Computed values

Formula; Space group; Case; Theory; Remark; Energy of substitution [eV]
Al₃Ga₂ScN₆; P3m1, trigonal; oxygen replacing nitrogen (ON) (site 4 of 6), 1 out of 18; OFR2; doubtful: it includes the strain energy of another functional's geometry; -0.48
RbLaMo2O8; P4/nnc; Ba substituting for Rb, 1 in 4; DFT-HSE06; doubtful: it includes the strain energy of another functional's geometry; -0.38
tetragonal InTe; I4/mcm, tetragonal; iodine replacing tellurium (ITe), 1 out of 16; TM; doubtful: it includes the strain energy of another functional's geometry; 0.26
Ni₂ZrSi₂; I4/mmm, tetragonal; hafnium replacing zirconium (HfZr), 1 out of 5; AM05; doubtful: it includes the strain energy of another functional's geometry; 0.32